Calculated properties

Compound; Symmetry; Case; Functional; Remark; Nb 3d core-level shift with respect to Nb_Sn in the +1 charge state [eV]; Initial-state contribution to the Nb 3d core-level shift relative to substitutional Nb on the Sn site in charge state +1 [eV]; Final-state contribution to the Nb 3d core-level shift relative to Nb on the Sn site in charge state +1 [eV]
rutile SnO2; #136; Al-on-Sn substitution complexed with a Nb-on-Sn substitution (Al_Sn–Nb_Sn), charge 0, atom: Nb with 6 O at 1.93 to 2.08 Å, part of the defect; r2SCAN ΔSCF; such values missed their lab check, which had only other elements; -0.45; -0.49; 0.04